First-principles data

Formula; Space group; Case; Functional; Remark; N_p↑ − N_p↓ in the atom's PAW sphere [electrons]
β-Si3N4; P63/m; platinum in an interstitial position, charge -1, spin 1/2, about C3h symmetry, nucleus: N with 3 Si at 1.72 to 1.76 Å, 2.93 Å from the atom with the most spin, mean of 6 alike; DFT-HSE06; this charge is never the stable one; 0.017
alpha-quartz SiO2; P3221; platinum in an interstitial position, charge -1, spin 1/2, about C1 symmetry, nucleus: O with 2 Si at 1.60 to 1.63 Å, 3.17 Å from the atom with the most spin; DFT-HSE06; this charge is never the stable one; 0.009
alpha-Al2O3; R-3c; Cr on Al's site, charge 0, spin 3/2, about C3 symmetry, nucleus: O with 3 Al at 1.84 to 1.96 Å and 1 Cr at 1.94 Å, 1.94 Å from the atom with the most spin, mean of 3 alike; DFT-HSE06; -; 0.006
m-HfO2; -; vacancy–fluorine complex (Va_O–F_O), charge -2, spin 1/2, on the O site with 4 Hf at a mean 2.20 Å and the O site with 3 Hf at a mean 2.08 Å, about C1 symmetry, nucleus: O with 4 Hf at 2.08 to 2.26 Å, 2.13 Å from the atom with the most spin; DFT-HSE06; -; 0.018
InGaZnO4; P2/m; Ga on Zn's site next to N on O's site, Ga and Zn ordered in rows, charge +1, spin 1/2, on the O site with 2 Ga and 2 Zn at a mean 2.03 Å, about Cs symmetry, nucleus: N with 3 Ga at 1.93 to 1.96 Å, part of the defect and with the most spin; DFT-HSE06; -; 0.556